DFT results

| Crystal | Symmetry | Case | Theory | Remark | Result |
|---|---|---|---|---|---|
| monoclinic Ru-Ag-Cu-Ni compound Ru4Ag2CuNi5 | Cm | - | PET-OMat-S (machine-learned potential) | - | speed of sound (shear waves, polycrystal) 2.270 km s⁻¹; Debye temperature from elastic constants 322.0 K |
| triclinic CdZnAs2O7 | P1 | - | LDA | doubtful: it includes the strain energy of another functional's geometry | formation energy from the elements -1.49 eV/atom |
| A15 chromium metal | - | substitutional antimony impurity (Sb(Cr)) (14-fold site), sublattice concentration 1/32 | r2SCAN | - | lattice parameter a 4.543 Å; doped-site bond distance d_avg, averaged over the 14 nearest neighbours 2.703 Å; volume change per atom 2.258 % |
| Sn2S2SeTe | Pm | - | rev-vdW-DF2 | - | electronic density of states near the Fermi level (within about 0.2 eV) 0.190 states/eV per atom |
| monoclinic francium rubidium oxide FrRbO4 | C2/m | (0 1 0) facet, d_slab = 6.4 Å | HSE06 | doubtful: it includes the strain energy of another functional's geometry | surface energy γ 0.08 J/m2 |
| monoclinic ThSe2Cl2 | C2/m | - | HSE06+D3(BJ) | - | calculated largest energy gap near the Fermi level 1.845 eV; calculated HOMO-LUMO energy gap ΔEHL 1.845 eV |
| monoclinic Al8P2As3Sb3 | Cm | neutral arsenic vacancy (V(As)) (site 2 of 3), 32-atom simulation cell, with respect to the elemental phases | AM05 | doubtful: it includes the strain energy of another functional's geometry | defect formation energy 3.63 eV |
| hexagonal Sc-In-Al compound ScInAl | P-6m2 | (11-20) facet, d_slab = 9.3 Å | N12-SX | doubtful: it includes the strain energy of another functional's geometry | surface energy γ 1.11 J/m2 |
| Au2Sn | I4/mmm | (001) surface, 12.7 Å film | LDA | doubtful | work function Φ 4.66 eV |
| Ca2CrPO7 | Cm | neutral O vacancy (site 1 of 5), 33-atom cell | r2SCAN | - | mean radial displacement of the defect's first coordination shell (positive outward) 0.337 Å; largest host-atom relaxation distance 0.397 Å |
| hexagonal lanthanum lead antimonide La5Pb3Sb | P6_3/mcm | neutral lanthanum vacancy (V(La)) (7-fold site), cell size N_atoms = 36 | HSE03 | - | electronic density of states near the Fermi level (within about 0.4 eV) 0.608 states/eV per atom |
| tetragonal scandium sulfide Sc3S4 | I4/mmm | neutral sulfur vacancy (V(S)) (4-fold site), cell size N_atoms = 35 | HSE06 | - | electronic density of states near the Fermi level (within about 0.4 eV) 0.312 states/eV per atom |
| hexagonal zirconium germanide Zr2Ge | P-62m | - | PBEsol | - | electronic density of states near the Fermi level (within about 0.4 eV) 0.742 states/eV per atom |
| tetragonal silver copper indium telluride Ag3CuIn4Te8 | P-4 | cadmium at the indium position (Cd(In)) (site 2 of 3), sublattice concentration 1/8 | r2SCAN+SOC | doubtful: it includes the strain energy of another functional's geometry | substitutional energy 0.30 eV |
| rhombohedral Ti2Zr2CN3 | R3m | (11-20) facet, d_slab = 6.3 Å | PBEsol | - | work function Φ 3.20 eV |
| monoclinic In8HgZnSb8Se2 | Cm | - | PET-OMat-S+D3(BJ) (machine-learned potential) | doubtful | alloy formation enthalpy from the R3m parent compounds HgIn4Sb4Se and ZnIn4Sb4Se -4.162 meV atom⁻¹ |